DFT results

[r2SCAN meta-GGA] Zr₂AuN (Cmcm, no. 63): ħω_p (intraband, unscreened) = 3.22 eV, minimum unscreened plasma energy over polarizations = 2.58 eV, lowest plasmon frequency = 14.67 eV, plasmonic FOM (−Re ε/Im ε) at 633 nm = 0.06, αs (opaque sample) = 44 %, luminous transmittance of a 10 nm thick film = 24 %
[r2SCAN meta-GGA] Ba4Pd3Zn (Pmm2): ħω_p (intraband, unscreened) = 2.61 eV, minimum unscreened plasma energy over polarizations = 2.05 eV, lowest plasmon frequency = 6.07 eV, plasmonic FOM (−Re ε/Im ε) at 633 nm = 0.03, αs (opaque sample) = 51 %, luminous transmittance of a 10 nm thick film = 38 %
[r2SCAN meta-GGA] La₂Pd₃AuAl₄ (P4̄m2, no. 115): ħω_p (intraband, unscreened) = 4.36 eV, minimum unscreened plasma energy over polarizations = 3.12 eV, lowest plasmon frequency = 12.27 eV, plasmonic FOM (−Re ε/Im ε) at 633 nm = 0.71, αs (opaque sample) = 34 %, luminous transmittance of a 10 nm thick film = 36 %
[r2SCAN meta-GGA] La2TiRh3P4 (P-4m2): ħω_p (intraband, unscreened) = 2.85 eV, minimum unscreened plasma energy over polarizations = 0.65 eV, lowest plasmon frequency = 16.78 eV, αs (opaque sample) = 50 %, luminous transmittance of a 10 nm thick film = 26 %, hyperbolic bandwidth = 0.00 eV
[r2SCAN meta-GGA] Zr₂TaRu₅B₂ (P4/mbm, no. 127): ħω_p (intraband, unscreened) = 2.85 eV, minimum unscreened plasma energy over polarizations = 2.74 eV, lowest plasmon frequency = 23.60 eV, αs (opaque sample) = 48 %, luminous transmittance of a 10 nm thick film = 14 %, hyperbolic bandwidth = 0.00 eV
[r2SCAN meta-GGA] FeRh₄CuAl₂ (P4/mmm, no. 123): ħω_p (intraband, unscreened) = 4.58 eV, lowest plasmon frequency = 19.30 eV, αs (opaque sample) = 43 %, luminous transmittance of a 10 nm thick film = 19 %, hyperbolic bandwidth = 0.00 eV, interband ε2 averaged over 800–2500 nm = 24
[r2SCAN meta-GGA] SrYGa4 (I-4m2): ħω_p (intraband, unscreened) = 4.13 eV, minimum unscreened plasma energy over polarizations = 3.59 eV, lowest plasmon frequency = 13.06 eV, αs (opaque sample) = 50 %, luminous transmittance of a 10 nm thick film = 32 %, hyperbolic bandwidth = 0.00 eV
[r2SCAN meta-GGA] MgAg₄Sn (Cmmm, no. 65): ħω_p (intraband, unscreened) = 7.17 eV, minimum unscreened plasma energy over polarizations = 7.03 eV, lowest plasmon frequency = 9.27 eV, plasmonic FOM (−Re ε/Im ε) at 633 nm = 0.64, αs (opaque sample) = 27 %, luminous transmittance of a 10 nm thick film = 23 %
[r2SCAN+rVV10] Y₃SnTe₂ (Immm, no. 71): ħω_p (intraband, unscreened) = 3.77 eV, minimum unscreened plasma energy over polarizations = 3.62 eV, lowest plasmon frequency = 15.44 eV, αs (opaque sample) = 61 %, luminous transmittance of a 10 nm thick film = 40 %, hyperbolic bandwidth = 0.00 eV
[r2SCAN meta-GGA] Sc₂ZrCu₉ (R3̄m, no. 166): ħω_p (intraband, unscreened) = 3.83 eV, lowest plasmon frequency = 13.01 eV, plasmonic FOM (−Re ε/Im ε) at 633 nm = 0.52, αs (opaque sample) = 34 %, luminous transmittance of a 10 nm thick film = 33 %, hyperbolic bandwidth = 0.00 eV
[r2SCAN meta-GGA] MoIr₂Zn₂ (Cmmm, no. 65): ħω_p (intraband, unscreened) = 6.07 eV, minimum unscreened plasma energy over polarizations = 5.25 eV, lowest plasmon frequency = 13.66 eV, plasmonic FOM (−Re ε/Im ε) at 633 nm = 0.14, αs (opaque sample) = 36 %, luminous transmittance of a 10 nm thick film = 16 %
[r2SCAN meta-GGA] TbRu₂CP (Cmcm, no. 63): ħω_p (intraband, unscreened) = 3.27 eV, minimum unscreened plasma energy over polarizations = 2.64 eV, lowest plasmon frequency = 19.83 eV, αs (opaque sample) = 48 %, luminous transmittance of a 10 nm thick film = 24 %, hyperbolic bandwidth = 0.09 eV
[r2SCAN meta-GGA] PdCuZn₂ (Pmmn, no. 59): ħω_p (intraband, unscreened) = 8.08 eV, minimum unscreened plasma energy over polarizations = 6.87 eV, lowest plasmon frequency = 12.05 eV, plasmonic FOM (−Re ε/Im ε) at 633 nm = 1.8, αs (opaque sample) = 22 %, luminous transmittance of a 10 nm thick film = 45 %
[r2SCAN meta-GGA] MgAg8Ga2 (C2/m): ħω_p (intraband, unscreened) = 6.91 eV, minimum unscreened plasma energy over polarizations = 6.52 eV, lowest plasmon frequency = 8.62 eV, plasmonic FOM (−Re ε/Im ε) at 633 nm = 1.3, αs (opaque sample) = 20 %, luminous transmittance of a 10 nm thick film = 28 %
[r2SCAN meta-GGA] HoNi4B (P6/mmm): ħω_p (intraband, unscreened) = 3.72 eV, minimum unscreened plasma energy over polarizations = 2.92 eV, lowest plasmon frequency = 14.89 eV, plasmonic FOM (−Re ε/Im ε) at 633 nm = 0.21, αs (opaque sample) = 37 %, luminous transmittance of a 10 nm thick film = 20 %
[r2SCAN meta-GGA] ScRu₂Sn (P4/mmm, no. 123): ħω_p (intraband, unscreened) = 4.91 eV, minimum unscreened plasma energy over polarizations = 4.73 eV, lowest plasmon frequency = 15.23 eV, αs (opaque sample) = 52 %, luminous transmittance of a 10 nm thick film = 29 %, hyperbolic bandwidth = 0.00 eV
[r2SCAN meta-GGA] NiZr₂N₂ (I4/mmm, no. 139): ħω_p (intraband, unscreened) = 4.79 eV, minimum unscreened plasma energy over polarizations = 3.54 eV, lowest plasmon frequency = 16.08 eV, αs (opaque sample) = 51 %, luminous transmittance of a 10 nm thick film = 39 %, hyperbolic bandwidth = 0.00 eV
[r2SCAN meta-GGA] La2RhAu3Ga4 (P-4m2): ħω_p (intraband, unscreened) = 4.09 eV, minimum unscreened plasma energy over polarizations = 1.97 eV, lowest plasmon frequency = 12.55 eV, plasmonic FOM (−Re ε/Im ε) at 633 nm = 0.21, αs (opaque sample) = 38 %, luminous transmittance of a 10 nm thick film = 29 %
[r2SCAN meta-GGA] NiRh₃As₂ (Ibam, no. 72): ħω_p (intraband, unscreened) = 3.30 eV, minimum unscreened plasma energy over polarizations = 3.19 eV, lowest plasmon frequency = 22.11 eV, αs (opaque sample) = 48 %, luminous transmittance of a 10 nm thick film = 24 %, hyperbolic bandwidth = 0.00 eV
[r2SCAN meta-GGA] LaPd₂Al₉ (I4₁/amd, no. 141): ħω_p (intraband, unscreened) = 3.73 eV, minimum unscreened plasma energy over polarizations = 3.09 eV, lowest plasmon frequency = 15.27 eV, plasmonic FOM (−Re ε/Im ε) at 633 nm = 0.44, αs (opaque sample) = 30 %, luminous transmittance of a 10 nm thick film = 17 %
[r2SCAN meta-GGA] TaV₄W₅ (P4/mmm, no. 123): ħω_p (intraband, unscreened) = 7.01 eV, minimum unscreened plasma energy over polarizations = 6.25 eV, lowest plasmon frequency = 23.99 eV, plasmonic FOM (−Re ε/Im ε) at 633 nm = 0.03, αs (opaque sample) = 35 %, luminous transmittance of a 10 nm thick film = 19 %
[r2SCAN meta-GGA] PtAg (P6̄m2, no. 187): ħω_p (intraband, unscreened) = 7.21 eV, minimum unscreened plasma energy over polarizations = 5.69 eV, lowest plasmon frequency = 22.59 eV, plasmonic FOM (−Re ε/Im ε) at 633 nm = 0.48, αs (opaque sample) = 33 %, luminous transmittance of a 10 nm thick film = 30 %
[r2SCAN meta-GGA] ordered LaPd₂Sn₀.₅Ge₁.₅ (P4̄m2, no. 115): ħω_p (intraband, unscreened) = 4.66 eV, minimum unscreened plasma energy over polarizations = 3.44 eV, lowest plasmon frequency = 12.72 eV, plasmonic FOM (−Re ε/Im ε) at 633 nm = 0.31, αs (opaque sample) = 41 %, luminous transmittance of a 10 nm thick film = 38 %
[r2SCAN meta-GGA] Cr₃Mn₅ (Cmmm, no. 65): ħω_p (intraband, unscreened) = 4.68 eV, minimum unscreened plasma energy over polarizations = 4.61 eV, lowest plasmon frequency = 14.81 eV, αs (opaque sample) = 48 %, luminous transmittance of a 10 nm thick film = 47 %, hyperbolic bandwidth = 0.00 eV